First-principles data

| Formula | System | Theory | Remark | Infrared intensity (per cell, field normal to the surface) [km/mol] |
|---|---|---|---|---|
| Q³ α-cristobalite SiO2(101) surface (4.9 SiOH nm⁻²) | band of the Hf-O stretch of OH bonded to Hf (mixed with the bend of OH bonded to Hf; the 2nd highest in wavenumber of 3 such; one mode per cell) at the reacting site before the step Hf-O-H* + AlMe3 → Hf-O-AlMe2* + CH4 (earlier: HfCl4 binds at O-H and loses Cl as HCl, then H2O replaces the grafted group's Cl with OH, releasing HCl (three times)), cell area 1.6 nm² | r2SCAN+rVV10 | not checked against measurements; less sure, as it couples to atoms that were held | 1.0 |